Calculated properties

When a P-on-Si substitution neighboring a Mg-on-Si substitution in low quartz (SiO2) (charge 0, spin 1/2, about C1 symmetry, nucleus: O with 1 Si at 1.58 Å and 1 Mg at 1.86 Å, 2.81 Å from the atom with the most spin) is calculated with PBEsol on HSE06 geometries (remark: HSE06, which gave the structure, may spread the hole too far), the ¹⁷O Fermi contact term is -12.6 MHz, the uniaxial hyperfine constant b of the oxygen-17 nucleus (A∥ = a + 2b) is -31.6 MHz, the ¹⁷O quadrupole coupling constant is 3.15 MHz and the net spin within the atom's Voronoi cell is 0.214 electrons.